Crystal & System & Functional & Remark & Segregation energy from a substitutional site in bulk Ru (negative if bound) [eV] \\
\hline
Sn at the (10-12)[1-210] symmetric tilt grain boundary in hcp Ru & substituting on the most compressed Ru site, one solute atom per 0.69 nm² & DFT-r2SCAN & this method missed its lab check & -0.12 \\